Calculated properties

We ran rev-vdW-DF2 on the band of the Hf-O stretch of OH bonded to Hf (mixed with the antisymmetric Hf-O stretch of O bonded to two Hf; one mode per cell) at the reacting site after the step Hf-O-H* + HfCl4 → Hf-O-HfCl3* + HCl (earlier: HfCl4 binds at O-H and loses Cl as HCl, then H2O replaces the grafted group's Cl with OH, releasing HCl (three times)) on α-cristobalite SiO<sub>2</sub>(101) surface with 4.9 single silanol groups per nm² (supercell cross-section 1.6 nm²) (remark: the product may have lower forms) and found that its mean bond length ⟨r⟩ of the stretching bonds is 1.971 Å.